{"compound": "tetragonal K3SbO4", "space_group": "I-42m", "method": "PBE", "crystal density [g cm⁻³]": 2.76, "atomization energy per atom [eV/atom]": 3.78}